Simulation summary

crystal, symmetry, case, method, remark, result
cyclo[C(CH3)(NCH3)N(CH3)Si]_ad → SiC(CH3)(NCH3)2_ad on the (10-11) surface of Ru, -, -, optB88-vdW//rev-vdW-DF2, "the same calculation in rev-vdW-DF2 missed its lab check; a pose with a barely broken bond is lower; only an estimate, as no saddle converged; further bonds break past the saddle", activation barrier relative to the adsorbed reactant 2.13 eV
surface reaction BN(ads) → B(ads) + N(ads) on Al/Co-terminated CoAl(110), -, -, harmonic transition-state theory on RPBE//rev-vdW-DF2, -, "log10 kf(200 °C) in s⁻¹ -3.3; log10 kf(300 °C) in s⁻¹ -0.5; log10 kf(400 °C) in s⁻¹ 1.6; log10 of the site-normalized backward rate constant in s⁻¹ at unit coverages, 300 °C 2.3"
β-Ga2O3, C2/m, "Li on Ga's site next to interstitial H, charge +1, at a 4-fold site of Ga, Cs symmetry, local vibrational mode: the 2nd highest of 2 found about its light atoms, a bend or wag of H across its bond to O", DFT (r2SCAN), further local modes may be missing, isotope shift of the harmonic wavenumber (⁶Li in place of ⁷Li at a nearby Li) 3.1 cm-1
"amorphous mixed oxide of indium, gallium and zinc in the atomic proportions 3:1:2", -, "Ga atom (bonded to 5 O; 2.62 Å from the defect) at interstitial H (charge -1; as a hydroxyl; nearest metals Zn at 2.5 Å, Ga at 2.6 Å, Zn at 2.6 Å, Zn at 2.6 Å and In at 2.7 Å)", LAK on r2SCAN geometries, "such values missed their lab check; a learned potential made the glass; it may ionize in a larger cell; metals trap two of the electrons, and in HSE06 such forms are almost never as stable as charge +1; includes a lasting rearrangement of the glass", ⁷¹Ga NMR quadrupolar coupling parameter C_Q 11.3 MHz
zeta-Zn13Co, -, -, r2SCAN+rVV10//rev-vdW-DF2, not checked against measurements, heat of formation at 298 K from harmonic phonons -0.050 eV atom⁻¹
gaseous Ru(OH), -, name: hydroxoruthenium, ωB97M-V//ωB97X-D3(BJ), "not checked against measurements; unsure, as CCSD(T) disagrees; a ground state's spin is unsure; not a one-electron transition, so may not be a spectrum's first strong band", vertical detachment energy (VDE) of the anion 0.89 eV
decomposition of SiH3Cl* to SiH2Cl* + H* over silicon-terminated tetragonal MoSi2(112) with preadsorbed fluorine (14.5 atoms/nm²), -, 1.24 nm² surface supercell, r2SCAN+rVV10//rev-vdW-DF2, "the same calculation in rev-vdW-DF2 missed its lab check on clean surfaces' barriers; the surface itself rearranges; the layer rearranges into a higher form than its reference, and a lower one may exist; the layer has a lower arrangement that the search missed; may include a further rebuilding of the surface", reverse activation barrier from the separately adsorbed products 1.57 eV
homogeneous gas-phase silylation step GeCl4 + Si2H6 → GeCl3SiH3 + SiH3Cl, -, -, ωB97M-V//ωB97X-D3(BJ), -, Eckart κ(T) for the highest transition state at T = 100 °C 1; Eckart κ(T) for the highest transition state at T = 200 °C 1; Eckart κ(T) for the highest transition state at T = 300 °C 1; Eckart κ(T) for the highest transition state at T = 400 °C 1
"amorphous mixed oxide of indium, gallium and zinc in the atomic proportions 4:1:1", -, "In atom (with a share of the trapped electrons; neighbours O at 2.15, 2.15, 2.22 and 2.30 Å; nearest metal In at 2.98 Å; 1.91 Å from the defect) at an O vacancy (charge 0; the missing O was bonded to 4 In; nearest metals In at 1.7 Å, In at 1.9 Å, In at 2.4 Å, In at 2.7 Å and In at 3.5 Å)", HSE06 ΔSCF on r2SCAN geometries, not checked against measurements; a learned potential made the glass, In 3d core-level shift (CLS) from the mean In binding energy in the pristine film -0.28 eV
amorphous Si3N4 surface with 4.3 NH2 nm⁻² and 4.3 NH nm⁻², -, "inhibitor layer of dichlorodimethylsilane (bound by SiMe2Cl2 + H* → SiC2H6Cl* + HCl), 1.16 nm² surface unit cell", optB88-vdW//r2SCAN+rVV10, r2SCAN+rVV10 missed its lab check on layers' densities and losses; one patch of a glass that a learned potential made; the slab has a lower form, differential reaction energy per molecule between coverages of 0 and 0.9 nm⁻² -0.33 eV; differential reaction energy per molecule between coverages of 0.9 and 1.7 nm⁻² -0.14 eV; differential reaction energy per molecule between coverages of 1.7 and 2.6 nm⁻² 0.11 eV; differential reaction energy per molecule between coverages of 2.6 and 3.4 nm⁻² 0.73 eV
bare monoclinic WO3(001), -, "reaction SiMe3(NMe2) → SiMe3* + NMe2* (dissociative adsorption), 1.08 nm² cell", r2SCAN+rVV10, a structure isn't fully relaxed, formed Si-O bond length in the final state (FS) 1.69 Å; formed N-W bond length in the final state (FS) 2.03 Å
cubic cobalt monosilicide (CoSi), P213, "isolated [100] nanowire with a diameter of 1.08 nm, made, Co19Si19 per period, 38 atoms in total", PBEsol on rescaled r2SCAN geometries, not checked against measurements, energy per atom relative to the bulk crystal at 0 K 0.627 eV atom⁻¹; effective surface energy γ_eff at 0 K (excess energy per nominal area) 2.57 J m-2
cubic diamond (carbon), -, substitutional hydrogen, DFT (r2SCAN), -, "d_min(H–C), q = 0 1.07 Å; H off-site displacement, q = 0 0.58 Å; d_min(H–C), q = -1 1.08 Å; H off-site displacement, q = -1 0.58 Å"
"amorphous mixed oxide of indium, gallium and zinc in the atomic proportions 4:2:3", -, "In atom (bonded to 6 O; 3.49 Å from the defect) at an O vacancy (charge 0; the missing O was bonded to 3 In; nearest metals In at 1.6 Å, In at 2.0 Å, In at 2.2 Å, Ga at 3.0 Å and Zn at 3.2 Å)", DFT (r2SCAN), not checked against measurements; a learned potential made the glass; with the core hole its sign may differ, In 1s XPS binding energy shift (initial-state approximation) referenced to the mean of all In sites in the defect-free film -0.05 eV; initial-state In 1s core-level shift (CLS) from the same atom's binding energy in the pristine structure 0.12 eV
amorphous In-Zn oxide (In:Zn = 1:2), -, "Zn atom (bonded to 4 O at 1.93 to 2.04 Å), defect-free, quenched sample 1", LAK on r2SCAN geometries, such values missed their lab check; a learned potential made the glass, C_Q (e²qQ/h) of ⁶⁷Zn 32.7 MHz
Ga_i in amorphous Ta36Si14N50, -, "relaxed from the largest voids, site-averaged", RPBE on r2SCAN geometries, not checked against measurements; a learned potential made the glass; the glass settled further at some sites, incorporation energy with respect to bulk Ga 1.08 eV